Simulation summary

Crystal; Space group; Case; Theory; Remark; Electron affinity (EA) [eV]; experiment
monoclinic GeSi3(0 0 1) surface; C2/m; 13.4 Å film, hydrogen-capped; vdW-DF-cx; -; 3.8; -
rhombohedral lithium metaniobate(11-20) surface; R3c; 7.7 Å film; GGA-PBE; -; 4.3; LiNbO3 (R3c): electron affinity 1.5 eV
wurtzite BP; P63mc; (10-10) surface, 11.1 Å film; HSE06@PBE; -; 4.1; -
zinc-blende aluminum monophosphide(1 1 0) surface; -; 7.7 Å film; LDA; -; 4.6; -
copper monochloride; -; (110)-cut slab, about 9 Å thick; MS2; -; 3.9; -
1T-hafnium(IV) sulfide; -; freestanding sheet, 3 layers; r2SCAN+D3(BJ); -; 5.1; -
orthorhombic ditantalum pentoxide(0 1 0) surface; Cmmm; 13.0 Å film; GGA-PBE; -; 4.6; Ta2O5 (phase not stated): electron affinity 3.3 eV
rhombohedral zinc tin nitride(11-20) surface; R3m; 6.8 Å film; LDA; -; 5.1; -
wurtzite gallium monophosphide(10-10) surface; P6_3mc; 13.5 Å film; GGA-PBE; -; 3.9; GaP (cubic, F-43m): electron affinity 4 eV
tetragonal lithium beryllium arsenide (LiBeAs); P4/nmm; (1 0 0) surface, 7.5 Å film; HSE06@PBE; -; 2.5; -
orthorhombic thallium monofluoride; Pbcm; freestanding sheet, 1 layer; HSE06@PBE; -; 2.0; -
gallium sesquioxide; -; (100)-cut slab, about 12 Å thick, with Al for the outermost Ga; PBEsol+D3(BJ); -; 4.2; -
monoclinic Ge4S2SeTe; Pm; freestanding sheet, 1 layer; LDA; -; 3.6; -
3R-WS2; R3m; sheet, 2 layers; GGA-PBEsol; doubtful; 3.7; -
Sc3AlN4; C2/m; (010) surface, 7.7 Å film; LDA; -; 3.2; -
Cd5S3SeTe; R3m; (11-20) surface, 4.2 Å film; GGA-PBE; -; 3.3; -
Al2NP; R3m; (11-20) surface, 10.3 Å film; GGA-PBE; -; 4.2; -
Ga2Al3Sb5; C2; (100) surface, 9.7 Å film; GGA-PBEsol; -; 4.1; -
cobalt chromium chloride (CoCrCl6); -; freestanding sheet; GGA-PBEsol; -; 5.3; -
Ti2CO2; I-4m2; sheet, 2 layers; PBE+D3(BJ); -; 5.7; -
Si2CGe; P3m1; (11-20) surface, 8.7 Å film; RPBE; -; 4.2; -
orthorhombic Pb2SnSe2Te(0 1 0) surface; Imm2; 6.2 Å film; GGA-PBEsol; -; 3.4; -
LaCu2InO4; C2/m; (010) surface, 5.5 Å film; GGA-PBE; -; 3.0; -
trigonal Zn3Si2GeN6(10-10) surface; P31m; 4.7 Å film; GGA-PBE; -; 4.6; -
chalcopyrite zinc germanium diarsenide(1 1 0) surface; I-42d; 6.1 Å film; optB86b-vdW; -; 5.0; ZnGeAs2 (chalcopyrite, I-42d): electron affinity 4.2 eV
cuprite red copper oxide(1 1 1) surface; -; 9.8 Å film; GGA-PBEsol; -; 4.3; Cu2O (Pn-3m): electron affinity 3.1 eV (approximate value)
cubic sodium tetrathioantimonate(0 0 1) surface; -; 17.8 Å film; LDA; -; 4.3; -
trigonal GaAl2PAs2(11-20) surface; P3m1; 4.0 Å film; GGA-PBEsol; -; 3.8; -
rhombohedral GaAlPSb(11-20) surface; R3m; 8.3 Å film; GGA-PBE; -; 4.0; -
In3Al2PAs4; R3m; (11-20) surface, 6.3 Å film; GGA-PBE; -; 4.6; -
monoclinic Sn2Ge2SSe3; Pm; freestanding sheet, 2 layers; rev-vdW-DF2; doubtful; 3.5; -
alpha-cristobalite SiO2; P43212; (001) surface, 7.0 Å film; HSE06@PBE; -; 3.9; SiO2 (amorphous): electron affinity 0.9 eV (298 K)